Simulation summary

NiPtCu12 [P-1] was studied in GFN1-xTB (tight binding), where its mixing enthalpy with respect to C2/m NiCu6 and C2/m PtCu6 equals -9.490 meV/atom.

Within DFT (PBEsol), Na at the Sr position (next to 6 Au and 12 Pd) in Sr2Pd5Au5 [Pmmm] (substitution level 1/4) is found to have a substitutional energy of 2.33 eV.